Simulation summary

GGA-PBE run on ordered Sc₀.₄In₀.₄Al₀.₂N (Imm2) finished: lowest optical phonon at the zone centre (negative if imaginary) = -197.4 cm⁻¹
GGA-PBE run on SiCO₄ (C222₁) finished: lowest optical phonon at the zone centre (negative if imaginary) = 99.06 cm⁻¹